DFT results

[SevenNet-l3i5 (machine-learned potential)] Fe6NO (R-3) (remark: without LO-TO splitting): highest optical phonon frequency at Γ = 891 cm-1